Simulation summary

With PBEsol ΔSCF on r2SCAN geometries, we obtain for a defect pair of a H interstitial defect and a substitutional P impurity at the Te site in zinc-blende cadmium(II) telluride [F-43m, no. 216] (charge 0, atom: Te with 4 Cd at 2.77 to 2.87 Å, 3.9 Å from the defect) (remark: such values missed their lab check, which had only other elements) a core-level Te 3d binding-energy shift (relative to the perfect crystal) of 0.13 eV.
With HSE06//r2SCAN+rVV10, we obtain for MgO(111) pre-hydroxylated to 13.1 bridging OH/nm², with 3.3 OH/nm² subsequently displaced by Br (0.92 nm² cell) a shift of the vacuum level from the unmodified surface (against the potential deep in the slab) of 2.96 eV.